First-principles data

wurtzite SiGe in P63mc, +1.2% uniaxial strain along [11-20] | PET-OMAD-S (machine-learned potential) | E_strain: 1.071 meV atom⁻¹ | stress along the uniaxial loading direction (positive for tension): 1.360 GPa
In2Ga2As3Sb in Pm, +2% biaxial strain in the (001) plane | GGA-PBEsol | E_strain: 7.324 meV atom⁻¹ | average of the two in-plane principal stresses (tension taken as positive): 2.154 GPa
S2W, ultrathin sheet, in-plane uniaxial ε = -1.5%, ⊥ shortest lattice translation | GGA-PBE | E_strain: 3.131 meV atom⁻¹ | σ2D (uniaxial, tensile positive): -2.131 N/m
Ni2AgIn in P-6m2, +3% biaxial strain in the (0001) plane | MACE-MPA-0 (machine-learned potential) | E_strain: 11.90 meV atom⁻¹ | average of the two in-plane principal stresses (tension taken as positive): 3.607 GPa
ordered Ge0.25Si0.75O2 in C2/m, under biaxial strain of -1.6% in the (001) plane | rigid-ion Morse (force field) | E_strain: 8.462 meV atom⁻¹ | average of the two in-plane principal stresses (tension taken as positive): -9.977 GPa
Mg2SSe3Zn2 in P3m1, under biaxial strain of -1% in the (0001) plane | PET-MAD-S 1.6 (machine-learned potential) | E_strain: 1.607 meV atom⁻¹ | average of the two in-plane principal stresses (tension taken as positive): -1.103 GPa
wurtzite InN in P63mc, +1.5% biaxial strain in the (0001) plane | SevenNet-l3i5 (machine-learned potential) | E_strain: 5.093 meV atom⁻¹ | average of the two in-plane principal stresses (tension taken as positive): 3.307 GPa
Ag2Li in Fd-3m, under biaxial strain of -1% in the (001) plane | MACE-MPA-0 (machine-learned potential) | E_strain: 0.768 meV atom⁻¹ | average of the two in-plane principal stresses (tension taken as positive): -0.619 GPa
GeN4Si2 in P21/m, under biaxial strain of -1% in the (001) plane | PET-OMat-S (machine-learned potential) | E_strain: 2.864 meV atom⁻¹ | average of the two in-plane principal stresses (tension taken as positive): -4.121 GPa
Al8BC5 in R-3m, +1.6% uniaxial strain along [0001] | GGA-PBEsol | E_strain: 2.561 meV atom⁻¹ | stress along the uniaxial loading direction (positive for tension): 4.418 GPa
CHfN5Zr5 in P3m1, +3% [1-100] uniaxial strain | PET-OMat-S (machine-learned potential) | E_strain: 10.68 meV atom⁻¹ | stress along the uniaxial loading direction (positive for tension): 9.405 GPa
CdTe, -1.5% [111] uniaxial strain | Stillinger-Weber (force field) | E_strain: 1.067 meV atom⁻¹ | stress along the uniaxial loading direction (positive for tension): -0.657 GPa
ordered BeSe0.75S0.25 in P-43m, -3% equibiaxial strain in (111), other strain components zero | GFN1-xTB (tight binding) | E_strain: 24.34 meV atom⁻¹ | average of the two in-plane principal stresses (tension taken as positive): -8.520 GPa
ordered Ge0.2Si0.8 in R3m, +1% [0001] uniaxial strain | SevenNet-0 (machine-learned potential) | E_strain: 0.795 meV atom⁻¹ | stress along the uniaxial loading direction (positive for tension): 1.172 GPa
CNNbTa in P-6, +1.5% equibiaxial strain in (11-20), other strain components zero | MACE-MPA-0 (machine-learned potential) | E_strain: 9.694 meV atom⁻¹ | average of the two in-plane principal stresses (tension taken as positive): 8.366 GPa
Te3MoO12 in R-3, -0.5% biaxial strain in the (0001) plane | optB88-vdW | E_strain: 0.307 meV atom⁻¹ | average of the two in-plane principal stresses (tension taken as positive): -0.766 GPa
Se in P3121, +1.2% biaxial strain in the (0001) plane | PBE+D3(BJ) | E_strain: 0.137 meV atom⁻¹ | average of the two in-plane principal stresses (tension taken as positive): 0.374 GPa
Co3NiSi8 in Cmmm, +1% [010] uniaxial strain | MACE-MPA-0 (machine-learned potential) | E_strain: 0.436 meV atom⁻¹ | stress along the uniaxial loading direction (positive for tension): 1.059 GPa
ordered TiSe0.5S0.5 in Pmm2, +3.6% equibiaxial strain in (010), other strain components zero | DFT-LDA | E_strain: 41.75 meV atom⁻¹ | average of the two in-plane principal stresses (tension taken as positive): 11.70 GPa
Ge3NiPt5Si in Amm2, -1% [100] uniaxial strain | MACE-MPA-0 (machine-learned potential) | E_strain: 1.029 meV atom⁻¹ | stress along the uniaxial loading direction (positive for tension): -2.115 GPa
ordered Sn0.5Si0.5O2 in Cmmm, under biaxial strain of +2% in the (001) plane | SevenNet-0 (machine-learned potential) | E_strain: 9.563 meV atom⁻¹ | average of the two in-plane principal stresses (tension taken as positive): 7.259 GPa
ordered CdSe0.75S0.25 in Pm-3m, under biaxial strain of -1% in the (001) plane | PET-OMAD-S (machine-learned potential) | E_strain: 2.068 meV atom⁻¹ | average of the two in-plane principal stresses (tension taken as positive): -1.558 GPa
ordered ZrSe1.5S0.5 in Cm, +1% equibiaxial strain in (100), other strain components zero | GFN1-xTB (tight binding) (remark: doubtful: it relaxed to a cell whose proportions differ from the given one's by over 8%) | E_strain: 1.712 meV atom⁻¹ | average of the two in-plane principal stresses (tension taken as positive): 1.133 GPa
CdGeO3 in R-3c, under biaxial strain of +1% in the (0001) plane | MACE-MPA-0 (machine-learned potential) | E_strain: 2.704 meV atom⁻¹ | average of the two in-plane principal stresses (tension taken as positive): 3.949 GPa
CoRh in P-6m2, under biaxial strain of +2% in the (0001) plane | DFT-LDA (remark: doubtful) | E_strain: 14.85 meV atom⁻¹ | average of the two in-plane principal stresses (tension taken as positive): 9.571 GPa
O6Si2Sn in C2, -2% [001] uniaxial strain | MACE-MPA-0 (machine-learned potential) | E_strain: 1.252 meV atom⁻¹ | stress along the uniaxial loading direction (positive for tension): -1.329 GPa
TaRu in P4/mmm, +3.6% uniaxial strain along [100], other dimensions held | PET-OMAD-S (machine-learned potential) | E_strain: 21.09 meV atom⁻¹ | stress along the uniaxial loading direction (positive for tension): 11.61 GPa
Hf2S4Se2Zr, ultrathin sheet, +3.2% uniaxial strain along the shortest lattice vector, other dimensions fixed | r²SCAN | E_strain: 9.649 meV atom⁻¹ | σ2D (uniaxial, tensile positive): 2.434 N/m
ordered Hf0.25Ti0.75O2 in Cmmm, +1.5% [010] uniaxial strain | GFN1-xTB (tight binding) | E_strain: 1.602 meV atom⁻¹ | stress along the uniaxial loading direction (positive for tension): 3.466 GPa
ordered PbS0.5Se0.5 in P4/mmm, under biaxial strain of +1.2% in the (110) plane | DFT-LDA | E_strain: 3.611 meV atom⁻¹ | average of the two in-plane principal stresses (tension taken as positive): 1.864 GPa
hexagonal FeLuO3 in P63cm, -1.6% [0001] uniaxial strain | CHGNet 0.3.0 (machine-learned potential) | E_strain: 1.848 meV atom⁻¹ | stress along the uniaxial loading direction (positive for tension): -2.822 GPa
FH2In in P4/mmm, under biaxial strain of -1% in the (001) plane | PET-MAD-S 1.6 (machine-learned potential) | E_strain: 1.473 meV atom⁻¹ | average of the two in-plane principal stresses (tension taken as positive): -1.618 GPa